bilayer of MoSiGeN4 (N-Si-N-Mo-N-Ge-N from the bottom) on MoSi2N4 in AbBcBbA AbBcBbA stacking, stacking listed bottom to top, anions in uppercase, layers strained to a common in-plane lattice constant by r²SCAN+rVV10 (remark: not checked against measurements) → total energy relative to AbBcBbA BcCaCcB stacking 66.75 meV per unit cell, perpendicular distance between facing atomic planes of neighbouring layers 3.500 Å, electrostatic potential of the top vacuum region relative to the bottom one -580.4 mV